DFT results

wurtzite gallium nitride, pair made of Ga-site Mn and Ga-site Zn, charge +1, spin 1, about Cs symmetry, nucleus: Mn with 4 N at 1.75 to 1.83 Å, part of the defect and with the most spin by DD-PBE0 on HSE06 geometries (remark: transition-metal guests' couplings missed their lab check; the orbital term is left out, and may be large) -> A_iso(⁵⁵Mn) -79.2 MHz, ⁵⁵Mn anisotropic hyperfine coupling b (A∥ = a + 2b) -14.0 MHz